DFT results

At the r2SCAN+rVV10 level, NaBaSn2 (space group Pnma) shows a shear modulus of elasticity of 17 GPa and a modulus of elasticity of 43 GPa.

According to r2SCAN, La$_2$SeF$_4$ (space group R$\bar{3}$m) has a magnetic moment per atom of 0.00 μB/atom.

According to r2SCAN, AuSi (space group P6$_3$/mmc) has a shear modulus of elasticity of 19 GPa and a modulus of elasticity of 54 GPa.

At the r2SCAN+rVV10 level, the (100) surface of SnSe (space group I4mm) (remark: perhaps lowered by a distortion) shows a surface energy σ of 0.35 J m-2.

According to r2SCAN, Pr$_2$NI (space group P6$_3$/mmc) has a mass per unit volume of 7.15 g cm⁻³, an energy above the lowest-energy combination of other phases of -14 meV atom⁻¹ and a total DOS at the Fermi energy of 0.26 per eV per atom.

According to HSE06, Ca$_2$ZnAsN (space group Imma) has a heat of formation of -0.85 eV/atom.

At the r2SCAN+rVV10 level, CsAlS$_2$ (space group C2/c) shows a bulk modulus of 34 GPa.

According to r2SCAN, Cs$_5$Bi$_2$ (space group R$\bar{3}$m) has a heat of formation of -0.51 eV/atom.

At the r2SCAN level, Ba$_2$SnS$_3$F$_2$ (space group Pnma) shows a r2SCAN-BTE phonon thermal conductivity at 300 K, maximised over all directions of 2.99 W/(m K).

According to r2SCAN+U, with HSE06's ε∞, V$_3$MoO$_6$ (space group R3) has a max. Gamma-point phonon frequency (incl. LO/TO splitting) of 691 cm-1.

According to r2SCAN, Fe$_3$Pd$_4$ (space group C2/m) has a shear modulus of elasticity of 50 GPa and a modulus of elasticity of 137 GPa.

According to r2SCAN, LiIO3 (space group P63) has a heat of formation of -1.00 eV/atom. In the lab, it shows a formation enthalpy of -503 kJ/mol (298 K).

At the r2SCAN level, Zr$_3$Ru (space group P4/mmm) shows a bulk modulus of 123 GPa.

At the PBEsol level, the (0 0 1) face of Sc$_5$Se$_4$S (space group I4/m) shows a surface energy σ of 0.52 J m-2.

According to r2SCAN, Ag2MgSiTe4 (space group No. 121) has a lattice thermal conductivity along the a axis at 300 K from the Boltzmann transport equation with r2SCAN of 1.29 W/(m K), a b-axis κ$_l$ at T = 300 K obtained by solving the BTE with the r²SCAN functional of 1.29 W/(m K), a lattice thermal conductivity along [001] at 300 K obtained by solving the BTE with r2SCAN force constants of 0.89 W/(m K), a κ-weighted median phonon MFP (r2SCAN, BTE, 300 K) of 24.1 nm, an average lattice thermal conductivity κ$_L$ at 300 K without isotope scattering (Boltzmann transport equation, r2SCAN) of 1.17 W/(m K) and a τ$_{4ph}$⁻¹/τ$_{tot}$⁻¹ for heat-carrying modes (r2SCAN-BTE, T = 300 K) of 26.1 %.

At the r2SCAN+rVV10 level, InSb2S3 (space group P-3m1) (remark: only rough, in a semimetal) shows an E$_p$,mid/E$_p$,max of the three principal plasma energies of 1.